Simulation summary

tetragonal Li2MnSnSe4 (I-4), Sb_Mn, 1 in 4
functional: GGA-PBEsol
remark: doubtful: the moment doesn't fit the electron count, so bands are partly filled on this k-mesh
cell spin magnetic moment: 4.357 Bohr magnetons
maximum local spin moment: 4.125 Bohr magnetons

hexagonal SrTa4O11 (P6_322), Mn_Ta (site 2 of 2), 1 in 8
functional: TASK
cell spin magnetic moment: 2.015 Bohr magnetons
maximum local spin moment: 2.521 Bohr magnetons

triclinic Mg3CdZn2Te6 (P1), Sb_Te (site 5 of 6), 1 in 24
functional: GGA-PBEsol
remark: doubtful
cell spin magnetic moment: 0.315 Bohr magnetons
maximum local spin moment: 0.073 Bohr magnetons

orthorhombic MgGeN2, Ga_Ge, 1 in 8
functional: GGA-PBEsol
remark: doubtful: the moment doesn't fit the electron count, so bands are partly filled on this k-mesh
cell spin magnetic moment: 0.563 Bohr magnetons
maximum local spin moment: 0.083 Bohr magnetons

Li2SrSe2 (P-3m1), neutral Sr vacancy, 30-atom cell
functional: SOGGA
remark: doubtful: the moment doesn't fit the electron count, so bands are partly filled on this k-mesh
cell spin magnetic moment: 0.501 Bohr magnetons
maximum local spin moment: 0.041 Bohr magnetons

rhombohedral Na2InBiI6 (R3), Hf_Bi, 1 in 4
functional: GGA-PBEsol
cell spin magnetic moment: 1 Bohr magnetons
maximum local spin moment: 0.393 Bohr magnetons

monoclinic YLuTa2O8 (C2), H_i^{0}, 24-atom cell
functional: GGA-PBEsol
cell spin magnetic moment: 1 Bohr magnetons
maximum local spin moment: 0.370 Bohr magnetons

monoclinic GaSi3C3N (Pm), v_Ga^{0}, 32-atom cell
functional: optB86b-vdW
remark: doubtful: the moment doesn't fit the electron count, so bands are partly filled on this k-mesh
cell spin magnetic moment: 2.443 Bohr magnetons
maximum local spin moment: 0.337 Bohr magnetons

tetragonal CuO (P4_2/mmc), Mn_Cu, 1 in 16
functional: HISS
cell spin magnetic moment: 4 Bohr magnetons
maximum local spin moment: 3.970 Bohr magnetons

tetragonal AlBAs2 (P-4m2), C_B, 1 in 8
functional: HSE06 hybrid DFT
remark: doubtful
cell spin magnetic moment: 0.500 Bohr magnetons
maximum local spin moment: 0.093 Bohr magnetons

monoclinic In6GaAlN8 (Cm), v_N^{0} (site 4 of 8), 32-atom cell
functional: r2SCAN meta-GGA
remark: doubtful
cell spin magnetic moment: 0.338 Bohr magnetons
maximum local spin moment: 0.021 Bohr magnetons

Fe2CoGe (F-43m), Mo substituting for Ge, 1 in 8
functional: r2SCAN meta-GGA
remark: doubtful
cell spin magnetic moment: 46.66 Bohr magnetons